Simulation summary

According to DFT (r2SCAN), the (100) facet of monoclinic Ga2Ag3Sr (space group #12) (14.8 Å thin film) has a work function of 3.32 eV.

According to v2-sregTM, the (110) surface of YbPdBi (space group F-43m) (7.0 Å film) has a work function of 3.89 eV.

According to DFT (PBEsol), the (010) facet of triclinic VO2 (space group #2) (5.0 Å thin film) has a work function of 4.81 eV. As measured, VO2 (P21/c) has a work function of 4.81 eV.

At the optB88-vdW level, the (010) facet of orthorhombic ordered W0.5Mo0.5 (space group #67) (4.5 Å thin film) shows a work function of 4.36 eV.

According to DFT (PBEsol), the (010) facet of monoclinic BiSnAu2In (space group #12) (4.4 Å thin film) has a work function of 4.04 eV.

According to DFT (PBEsol), the (001) facet of tetragonal CuAu2 (space group #139) (22.9 Å thin film) has a work function of 5.07 eV.

At the DFT-LDA level, the (101) surface of Hf2TiGe2 (space group P4/mbm) (9.8 Å film) shows a work function of 3.77 eV.

According to DFT (r2SCAN), a (001) film of LaIrGe2 (about 9 Å thick, with Cu for the outermost Ir) has a work function of 3.88 eV.

At the DFT (r2SCAN) level, the (110) facet of tetragonal Rh4CrTi5 (space group #123) (8.4 Å thin film) (remark: doubtful) shows a work function of 4.25 eV.

According to mBEEF, a thin film exposing the (100) face of HfScMg (~8 Å thick, outermost Mg replaced by In) has a work function of 3.42 eV.

According to DFT (r2SCAN), the (110) facet of tetragonal Cu4Au5Ge (space group #123) (4.4 Å thin film) has a work function of 4.92 eV.

According to DFT-LDA, the (11-20) facet of rhombohedral AlCu2Ni (space group #160) (5.2 Å thin film) has a work function of 4.35 eV.

According to TM, the (100) facet of tetragonal Cu2AgNi (space group #139) (5.6 Å thin film) has a work function of 4.68 eV.

According to r2SCAN+rVV10, the (100) surface of Sc4Ge2O (space group I4/mmm) (4.1 Å film) has a work function of 3.12 eV.

According to BLYP, the (010) facet of orthorhombic Ag2AsSe3 (space group #44) (18.0 Å thin film) has a work function of 4.87 eV.

At the r2SCAN+rVV10 level, a freestanding sheet of monoclinic SnTaS4 (space group #11) (2 ML) shows a work function of 5.75 eV.

According to mBEEF, the (010) surface of PdCu4 (space group C2/m) (3.7 Å film) (remark: doubtful) has a work function of 4.78 eV.

At the TM level, the (001) facet of tetragonal Pd3Mn2 (space group #139) (15.5 Å thin film) (remark: not the ground state) shows a work function of 4.71 eV.

At the hybrid DFT (HSE06) level, the (110) facet of tetragonal ordered Zr2.5Ti0.5Zn2 (space group #123) (4.6 Å thin film) shows a work function of 4.00 eV.

According to TASK, the (100) surface of YPd2Zn4 (space group P42/mnm) (7.3 Å film) has a work function of 3.66 eV.

At the HISS level, the (100) facet of tetragonal Ga3CuIr4 (space group #139) (10.6 Å thin film) shows a work function of 5.07 eV.

At the HSEsol level, the (100) facet of tetragonal Co2RhNb2 (space group #127) (6.7 Å thin film) shows a work function of 4.07 eV.

At the r2SCAN+rVV10 level, the (001) facet of tetragonal ordered Hf0.5Zr0.5Ga (space group #119) (10.1 Å thin film) shows a work function of 3.15 eV.

According to DFT (PBEsol), the (100) facet of monoclinic Ni2Co2Ru (space group #12) (7.2 Å thin film) has a work function of 4.99 eV.

According to DFT (PBEsol), the (010) surface of Ca3Mg2In3 (space group Immm) (4.9 Å film) has a work function of 2.75 eV.

According to DFT (r2SCAN), the (100) facet of tetragonal ZnMg2N2 (space group #139) (6.3 Å thin film) has a work function of 3.38 eV.

According to DFT (r2SCAN), the (100) surface of YScSi (space group I4/mmm) (6.3 Å film) has a work function of 3.35 eV.

At the DFT (r2SCAN) level, the (100) facet of tetragonal TaTi (space group #129) (11.4 Å thin film) shows a work function of 3.55 eV.

At the r2SCAN+SOC level, the (11-20) facet of rhombohedral HfYN2 (space group #166) (6.5 Å thin film) shows a work function of 3.14 eV.

According to r2SCAN+SOC, the (110) facet of tetragonal Ag4Pd5Pt (space group #123) (7.9 Å thin film) has a work function of 4.81 eV.

According to DFT (r2SCAN), a (110) film of Sr4Mg3 (about 9 Å thick, with Ca for the outermost Mg) has a work function of 2.63 eV.

According to mTASK, the (010) surface of BaIn4Sb2 (space group C2/m) (12.7 Å film) has a work function of 3.42 eV.